According to r2SCAN+rVV10, Fe substituting for Mg in NiAs-type MgTe [P63/mmc] (1 in 36) has a net μ_spin per cell of 4 Bohr magnetons and a maximum local spin moment of 3.517 Bohr magnetons.

At the DFT (PBEsol) level, a neutral Sc vacancy defect in Y2ScGa2 [P4/mbm, #127] (supercell size: 30 atoms, reference: pure elements) shows an energy of formation of 2.16 eV.

At the DFT (PBEsol) level, Sr2Co3O5 [Immm, #71] shows a ΔH_f of -1.59 eV per atom.

At the DFT (PBEsol) level, a neutral Pt vacancy defect in WPt4Cu3 [C2/m, #12] (simulation box of 32 atoms) (remark: doubtful: it relaxed to a cell whose proportions differ from the given one's by over 8%) shows an average DOS within approximately ±0.4 eV of the Fermi level of 0.609 states/eV per atom.

According to rVV10, a neutral Zr vacancy defect (site 1 of 2) in HfZr2PtTe8 [P3m1, #156] (simulation box of 36 atoms) has an average DOS within approximately ±0.4 eV of the Fermi level of 0.452 states/eV per atom.

According to hybrid DFT (HSE06), In-site Sn (site 2 of 6) in In6Al2P7Sb [R3m, #160] (sublattice concentration 1/18) has a calculated gap between the highest occupied and lowest unoccupied levels of 0.000 eV.

According to PET-OMat-S (machine-learned potential), RuCo2AlC [P4/mmm, #123] has an elastic constant C44 of 110.6 GPa and an isotropic Poisson ratio (VRH) of 0.264.

At the SCAN+rVV10 level, a (101) film of Mg2PdSn2 (about 9 Å thick (on the ordered crystal's own axes), with In for the outermost Mg) shows an E_vac − E_F of 4.31 eV.